Simulation summary

BaSrScO3Cl (P-421m, #113)
functional: DFT-r2SCAN
magnetic moment per atom: 0.00 μ_B/atom

La2Tm3Ru2 (I4/mmm)
functional: DFT-r2SCAN
remark: 4f moments left out
magnetic moment per atom: 0.00 μ_B/atom

Sn2GeO6 (P-421m, #113)
functional: DFT-HSE06
magnetic moment per atom: 0.00 μ_B/atom

Li2Zr3N4 (P3m1, #156)
functional: DFT-r2SCAN
magnetic moment per atom: 0.00 μ_B/atom

Ag2GeSe2S (Cmc21, #36)
functional: r2SCAN+rVV10
magnetic moment per atom: 0.00 μ_B/atom

ZrO (C2/m, #12)
functional: DFT-r2SCAN
magnetic moment per atom: 0.00 μ_B/atom

Na3AsSe3 (P213, #198)
functional: r2SCAN+rVV10
magnetic moment per atom: 0.00 μ_B/atom

RbCa2Ta3O10 (P21/c, #14)
functional: DFT-r2SCAN
magnetic moment per atom: 0.00 μ_B/atom

MnGa3O6 (P-1)
functional: DFT-r2SCAN
magnetic moment per atom: 0.00 μ_B/atom

Bi3Ge3O11 (Pn-3, #201)
functional: DFT-r2SCAN
remark: the magnetic order is undecided
magnetic moment per atom: 0.03 μ_B/atom

TlSnSbO6 (P312, #149)
functional: DFT-r2SCAN
magnetic moment per atom: 0.00 μ_B/atom

Mg4TcN5 (I-4)
functional: DFT-HSE06
magnetic moment per atom: 0.00 μ_B/atom

TlPt2Se3 (P-3m1, #164)
functional: DFT-r2SCAN
magnetic moment per atom: 0.00 μ_B/atom

Bi2TiO5 (Cm, #8)
functional: DFT-r2SCAN
magnetic moment per atom: 0.00 μ_B/atom

CsRbPdTeO5 (Pmmn, #59)
functional: DFT-r2SCAN
magnetic moment per atom: 0.00 μ_B/atom

YFeSi (P4/nmm, #129)
functional: DFT-r2SCAN
magnetic moment per atom: 1.00 μ_B/atom